Simulation summary

| formula | symmetry | case | functional | remark | result |
|---|---|---|---|---|---|
| monoclinic HfO2 | P21/c | Ca on Hf's site next to S on O's site, charge -1, spin 1/2, on the O site with 3 Hf at a mean 2.08 Å, about C1 symmetry, nucleus: Ca with 6 O at 2.19 to 2.40 Å and 1 S at 2.90 Å, part of the defect, 2.9 Å from the atom with the most spin | r²SCAN on HSE06 geometries | this charge is never the stable one | ⁴³Ca quadrupolar coupling constant CQ -3.42 MHz; integrated spin magnetization in the atom's Voronoi volume 0.017 electrons |
| hydroxylated monoclinic ZrO2 (-111) facet with 4.5 μ-OH groups per nm² | - | F atom (bonded to Cl) of intact adsorbed ClF3, adsorbed at an areal density of 0.75/nm² | HSE06 ΔSCF on r²SCAN+rVV10 geometries | its lab check passed, but had no case like this; at best metastable, as a reacted form is lower; less sure, as electrons probably drifted into a level that the hole pulls down | F 1s binding energy (referenced to the vacuum level of the adsorbate-free surface, calibrated to one measured line) 688.55 eV |
| macedonite (lead titanium oxide) | - | Ni(Ti) defect | DFT-HSE06 | this charge state isn't settled | nearest-neighbour Ni–O distance, charge state +1 1.89 Å; nickel displacement from the lattice site in the +1 charge state 0.21 Å; nearest-neighbour Ni–O distance, charge state -1 1.80 Å; nickel displacement from the lattice site in the -1 charge state 0.02 Å; nearest-neighbour Ni–O distance, charge state -2 1.99 Å; nickel displacement from the lattice site in the -2 charge state 0.02 Å |
| hafnium diboride | P6/mmm, hexagonal | rhodium diffusion by exchange with a vacancy, Hf-site species + V_Hf pair, chemical-potential range cut off by elemental precipitation or spontaneous vacancies, stability against other compounds not imposed | RPBE on r²SCAN geometries | the same calculation in r2SCAN missed its lab check; may not be converged with the cell's size; diffusion in real samples may be far faster | Q with thermal equilibrium vacancies (Hf-rich limit) 8.63 eV; Q with thermal equilibrium vacancies (B-rich limit) 5.70 eV |